Simulation summary

adsorbate-free GaAs(110), reaction Zn (adatom) + Ga (top layer) → Zn (top layer) + Ga (adatom) (incorporation of an adatom), slab model with a 1.35 nm² lateral cell by r2SCAN+rVV10 → ⟨r⟩ of the Zn–host bonds with Zn in the adatom position 2.52 Å, average Zn–substrate bond length for Zn incorporated in the top layer 2.45 Å